DFT results

YNiO₃ (Pnma, no. 62) | r2SCAN | elongation of the equilibrium morphology: 1.04 | flatness of the crystal's equilibrium form: 1 | surface energy weighted by Wulff facet area fractions: 1.493 J m⁻² | formation energy at a particle size of 5 nm: -2.397 eV per atom | sphericity (Wulff construction): 0.93
Nb₂OsB₂ (P4/mnc, no. 128) | r2SCAN | elongation of the equilibrium morphology: 1 | flatness of the crystal's equilibrium form: 1.02 | percentage of total facet area from the dominant form in the equilibrium morphology: 46 % | surface energy weighted by Wulff facet area fractions: 2.872 J m⁻² | formation energy at a particle size of 5 nm: -0.398 eV per atom | sphericity (Wulff construction): 0.94
CaFe4B4 (P42/n) | r2SCAN | elongation of the equilibrium morphology: 1.41 | flatness of the crystal's equilibrium form: 1 | percentage of total facet area from the dominant form in the equilibrium morphology: 21 % | surface energy weighted by Wulff facet area fractions: 2.28 J m⁻² | formation energy at a particle size of 5 nm: -0.064 eV per atom | sphericity (Wulff construction): 0.95
Ti₆Ge₅ (Ibam, no. 72) | r2SCAN | elongation of the equilibrium morphology: 1.07 | flatness of the crystal's equilibrium form: 1.031 | percentage of total facet area from the dominant form in the equilibrium morphology: 21 % | surface energy weighted by Wulff facet area fractions: 1.72 J m⁻² | formation energy at a particle size of 5 nm: -0.494 eV per atom | sphericity (Wulff construction): 0.95
Cu₂HgSnTe₂Se₂ (C2, no. 5) | r2SCAN+rVV10 | elongation of the equilibrium morphology: 1.02 | flatness of the crystal's equilibrium form: 1.11 | percentage of total facet area from the dominant form in the equilibrium morphology: 18 % | surface energy weighted by Wulff facet area fractions: 0.462 J m⁻² | formation energy at a particle size of 5 nm: -0.137 eV per atom | sphericity (Wulff construction): 0.95
ordered Cd₀.₅Zn₀.₅Te (P4̄m2, no. 115) | r2SCAN | elongation of the equilibrium morphology: 1 | flatness of the crystal's equilibrium form: 1.02 | percentage of total facet area from the dominant form in the equilibrium morphology: 68 % | surface energy weighted by Wulff facet area fractions: 0.28 J m⁻² | formation energy at a particle size of 5 nm: -0.482 eV per atom | sphericity (Wulff construction): 0.91
Sc₄SeS₂ (R3̄m, no. 166) | r2SCAN+rVV10 | elongation of the equilibrium morphology: 1.12 | flatness of the crystal's equilibrium form: 1 | percentage of total facet area from the dominant form in the equilibrium morphology: 94 % | surface energy weighted by Wulff facet area fractions: 0.897 J m⁻² | formation energy at a particle size of 5 nm: -1.597 eV per atom | sphericity (Wulff construction): 0.81
Th₅OsPt₄ (I4/m, no. 87) | r2SCAN+rVV10 | elongation of the equilibrium morphology: 1 | flatness of the crystal's equilibrium form: 1.005 | surface energy weighted by Wulff facet area fractions: 1.31 J m⁻² | formation energy at a particle size of 5 nm: -0.791 eV per atom | sphericity (Wulff construction): 0.87
α-Ga2O3 (R-3c) | r2SCAN+U (remark: with most of the surface rearranged) | elongation of the equilibrium morphology: 1 | flatness of the crystal's equilibrium form: 1.15 | surface energy weighted by Wulff facet area fractions: 1.43 J m⁻² | formation energy at a particle size of 5 nm: -2.048 eV per atom | sphericity (Wulff construction): 0.94
PdSe (P4₂/m, no. 84) | r2SCAN+rVV10 (remark: with most of the surface rearranged) | elongation of the equilibrium morphology: 1.04 | flatness of the crystal's equilibrium form: 1 | percentage of total facet area from the dominant form in the equilibrium morphology: 23 % | surface energy weighted by Wulff facet area fractions: 0.969 J m⁻² | formation energy at a particle size of 5 nm: -0.231 eV per atom | sphericity (Wulff construction): 0.98
Ca2YO3 (Immm) | r2SCAN | elongation of the equilibrium morphology: 1.02 | flatness of the crystal's equilibrium form: 1.02 | percentage of total facet area from the dominant form in the equilibrium morphology: 35 % | surface energy weighted by Wulff facet area fractions: 0.727 J m⁻² | formation energy at a particle size of 5 nm: -3.045 eV per atom | sphericity (Wulff construction): 0.92
monoclinic AlNbO₄ | r2SCAN | elongation of the equilibrium morphology: 1.05 | flatness of the crystal's equilibrium form: 1.061 | percentage of total facet area from the dominant form in the equilibrium morphology: 29 % | surface energy weighted by Wulff facet area fractions: 0.95 J m⁻² | formation energy at a particle size of 5 nm: -2.994 eV per atom | sphericity (Wulff construction): 0.87
BaSrTa₂O₇ (Immm, no. 71) | r2SCAN+rVV10 | elongation of the equilibrium morphology: 1.05 | flatness of the crystal's equilibrium form: 1.42 | percentage of total facet area from the dominant form in the equilibrium morphology: 34 % | surface energy weighted by Wulff facet area fractions: 1.13 J m⁻² | formation energy at a particle size of 5 nm: -3.245 eV per atom | sphericity (Wulff construction): 0.89
chalcopyrite CuAlTe₂ | r2SCAN+rVV10 | elongation of the equilibrium morphology: 1.18 | flatness of the crystal's equilibrium form: 1 | percentage of total facet area from the dominant form in the equilibrium morphology: 44 % | surface energy weighted by Wulff facet area fractions: 0.56 J m⁻² | formation energy at a particle size of 5 nm: -0.277 eV per atom | sphericity (Wulff construction): 0.93
In₃SbTe₂ (Immm, no. 71) | r2SCAN+rVV10 | elongation of the equilibrium morphology: 1.01 | flatness of the crystal's equilibrium form: 1.031 | surface energy weighted by Wulff facet area fractions: 0.46 J m⁻² | formation energy at a particle size of 5 nm: -0.205 eV per atom | sphericity (Wulff construction): 0.89
Ru₅Ir₄ (I4/mmm, no. 139) | r2SCAN | elongation of the equilibrium morphology: 1.03 | flatness of the crystal's equilibrium form: 1 | surface energy weighted by Wulff facet area fractions: 2.81 J m⁻² | formation energy at a particle size of 5 nm: 0.305 eV per atom | sphericity (Wulff construction): 0.92
Li₂Cu₃Ge (R3̄m, no. 166) | r2SCAN+rVV10 | elongation of the equilibrium morphology: 1 | flatness of the crystal's equilibrium form: 1.03 | surface energy weighted by Wulff facet area fractions: 1.239 J m⁻² | formation energy at a particle size of 5 nm: -0.022 eV per atom | sphericity (Wulff construction): 0.97
Y₆N₅ (C2/m, no. 12) | r2SCAN | elongation of the equilibrium morphology: 1.01 | flatness of the crystal's equilibrium form: 1.002 | percentage of total facet area from the dominant form in the equilibrium morphology: 66 % | surface energy weighted by Wulff facet area fractions: 1.10 J m⁻² | formation energy at a particle size of 5 nm: -1.606 eV per atom | sphericity (Wulff construction): 0.81
Sc₂Mg₂Hf (I4/mmm, no. 139) | r2SCAN | elongation of the equilibrium morphology: 1 | flatness of the crystal's equilibrium form: 1.41 | percentage of total facet area from the dominant form in the equilibrium morphology: 34 % | surface energy weighted by Wulff facet area fractions: 1.12 J m⁻² | formation energy at a particle size of 5 nm: 0.182 eV per atom | sphericity (Wulff construction): 0.90
Y₄BiS₂ (Cmcm, no. 63) | r2SCAN | elongation of the equilibrium morphology: 1.1 | flatness of the crystal's equilibrium form: 1.06 | percentage of total facet area from the dominant form in the equilibrium morphology: 52 % | surface energy weighted by Wulff facet area fractions: 0.849 J m⁻² | formation energy at a particle size of 5 nm: -1.446 eV per atom | sphericity (Wulff construction): 0.89
1T-PtSe2 (P-3m1) | r2SCAN+D4 | elongation of the equilibrium morphology: 1 | flatness of the crystal's equilibrium form: 5.25 | percentage of total facet area from the dominant form in the equilibrium morphology: 69 % | surface energy weighted by Wulff facet area fractions: 0.37 J m⁻² | formation energy at a particle size of 5 nm: -0.348 eV per atom | sphericity (Wulff construction): 0.58
ScCu₂Si₂ (I4/mmm, no. 139) | r2SCAN | elongation of the equilibrium morphology: 1 | flatness of the crystal's equilibrium form: 1.116 | percentage of total facet area from the dominant form in the equilibrium morphology: 48 % | surface energy weighted by Wulff facet area fractions: 1.49 J m⁻² | formation energy at a particle size of 5 nm: -0.354 eV per atom | sphericity (Wulff construction): 0.94
HgSnBi2 (I-42d) | r2SCAN+rVV10 (remark: with most of the surface rearranged) | elongation of the equilibrium morphology: 1.03 | formation energy at a particle size of 5 nm: 0.255 eV per atom
Cr₃MnAl₂ (P4mm, no. 99) | r2SCAN | elongation of the equilibrium morphology: 1.02 | flatness of the crystal's equilibrium form: 1 | percentage of total facet area from the dominant form in the equilibrium morphology: 37 % | surface energy weighted by Wulff facet area fractions: 1.82 J m⁻² | formation energy at a particle size of 5 nm: 0.052 eV per atom | sphericity (Wulff construction): 0.93
SrGa₂O₄ (P2₁/c, no. 14) | r2SCAN (remark: with most of the surface rearranged) | elongation of the equilibrium morphology: 1.06 | flatness of the crystal's equilibrium form: 1.15 | percentage of total facet area from the dominant form in the equilibrium morphology: 20 % | surface energy weighted by Wulff facet area fractions: 1.228 J m⁻² | formation energy at a particle size of 5 nm: -2.321 eV per atom | sphericity (Wulff construction): 0.95
TiMn2B4 (Immm) | r2SCAN | elongation of the equilibrium morphology: 1 | flatness of the crystal's equilibrium form: 1.22 | surface energy weighted by Wulff facet area fractions: 2.649 J m⁻² | formation energy at a particle size of 5 nm: -0.528 eV per atom | sphericity (Wulff construction): 0.90
Ca3Cu2Zn2P4 (P-3m1) | r2SCAN+rVV10 | elongation of the equilibrium morphology: 1 | flatness of the crystal's equilibrium form: 1.413 | percentage of total facet area from the dominant form in the equilibrium morphology: 41 % | surface energy weighted by Wulff facet area fractions: 0.98 J m⁻² | formation energy at a particle size of 5 nm: -0.781 eV per atom | sphericity (Wulff construction): 0.90
NaCdBi (Pnma, no. 62) | r2SCAN+rVV10 | elongation of the equilibrium morphology: 1.04 | flatness of the crystal's equilibrium form: 1.08 | percentage of total facet area from the dominant form in the equilibrium morphology: 25 % | surface energy weighted by Wulff facet area fractions: 0.46 J m⁻² | formation energy at a particle size of 5 nm: -0.217 eV per atom | sphericity (Wulff construction): 0.95
cubic TiAl₃ | r2SCAN | elongation of the equilibrium morphology: 1 | flatness of the crystal's equilibrium form: 1 | percentage of total facet area from the dominant form in the equilibrium morphology: 96 % | surface energy weighted by Wulff facet area fractions: 1.093 J m⁻² | formation energy at a particle size of 5 nm: -0.261 eV per atom | sphericity (Wulff construction): 0.86
GaSbTe₂ (R3̄m, no. 166) | r2SCAN+rVV10 | elongation of the equilibrium morphology: 1 | flatness of the crystal's equilibrium form: 1.06 | surface energy weighted by Wulff facet area fractions: 0.396 J m⁻² | formation energy at a particle size of 5 nm: -0.041 eV per atom | sphericity (Wulff construction): 0.95
Cs₂CuAuBr₆ (I4/mmm, no. 139) | r2SCAN+rVV10 | elongation of the equilibrium morphology: 1.01 | flatness of the crystal's equilibrium form: 1 | surface energy weighted by Wulff facet area fractions: 0.24 J m⁻² | formation energy at a particle size of 5 nm: -1.021 eV per atom | sphericity (Wulff construction): 0.93 | contribution of {001} to the surface area of the equilibrium crystal shape (ECS): 1.1 %
GaSiO₃ (P3̄1m, no. 162) | r2SCAN | elongation of the equilibrium morphology: 1.12 | flatness of the crystal's equilibrium form: 1 | percentage of total facet area from the dominant form in the equilibrium morphology: 57 % | surface energy weighted by Wulff facet area fractions: 1.26 J m⁻² | formation energy at a particle size of 5 nm: -2.348 eV per atom | sphericity (Wulff construction): 0.95